Simulation summary

1. a free-standing (111) film of 3 cation layers cut from monoclinic (P21/c) ZrO2, with 4 × (O replaced by 2 F) on each face per 49 Å² cell: r²SCAN+rVV10 (remark: not checked against measurements) mean bond length of F bound to 1 cation (at the surface) 1.90 Å, mean Bader charge of F bound to 1 cation (at the surface) -0.66 e, mean bond length of F bound to 2 cations (at the surface) 2.14 Å, mean Bader charge of F bound to 2 cations (at the surface) -0.74 e, mean bond length of F bound to 3 cations (at the surface) 2.21 Å, mean Bader charge of F bound to 3 cations (at the surface) -0.78 e